a-Al2O3 (7.2 OH/nm²), reaction SiMe3Cl → SiMe3* + Cl* (SiMe3Cl = chlorotrimethylsilane), in-plane cell area 1.11 nm² by r2SCAN+rVV10 (remark: one patch of a glass that a learned potential made; the slab has a lower form) => transition-state Bader charge of the reacting Al atom 2.59 e, transition-state Bader charge of the reacting O atom -1.44 e, transition-state Bader charge of the reacting Si atom 2.92 e, transition-state Bader charge of the reacting Cl atom -0.79 e